First-principles data

| compound | case | theory | result |
|---|---|---|---|
| gaseous SnH2(vinyl)⁺ | singlet, cation of: dihydrido(vinyl)tin | ωB97X-D3(BJ) | zero-point vibrational energy 1.516 eV; min. harmonic vib. freq. 191 1/cm; harmonic wavenumber of the highest-frequency mode 3243 1/cm |
| gaseous SiCl2(SMe2)⁻ | doublet, in loosely held pieces, anion of: dichloro(dimethyl sulfide)silicon | ωB97X-D3(BJ) | zero-point vibrational energy 2.164 eV |
| gaseous AlH3(NHMe2) | name: (dimethylamine)trihydridoaluminium | ωB97X-D3(BJ) | zero-point vibrational energy 3.182 eV |
| gaseous GeMe(OMe)2⁻ | singlet, anion of: dimethoxo(methyl)germanium | ωB97X-D3(BJ) | zero-point vibrational energy 3.212 eV |
| gaseous ReF3⁺ | quartet, cation of: rhenium trifluoride | ωB97X-D3(BJ) | zero-point vibrational energy 0.183 eV |
| gaseous Al(CF3)Cl⁻ | singlet, anion of: chloro(trifluoromethyl)aluminium | ωB97X-D3(BJ) | zero-point vibrational energy 0.373 eV; min. harmonic vib. freq. 29 1/cm; harmonic wavenumber of the highest-frequency mode 1165 1/cm |
| gaseous GeCl2(OH2)⁻ | doublet, in loosely held pieces, anion of: aquadichlorogermanium | ωB97X-D3(BJ) | zero-point vibrational energy 0.709 eV; min. harmonic vib. freq. 21 1/cm; harmonic wavenumber of the highest-frequency mode 3821 1/cm |
| gaseous Ga(GeH3)Cl2⁺ | doublet, cation of: dichloro(germyl)gallium | ωB97X-D3(BJ) | zero-point vibrational energy 0.691 eV; min. harmonic vib. freq. 30 1/cm; harmonic wavenumber of the highest-frequency mode 2274 1/cm |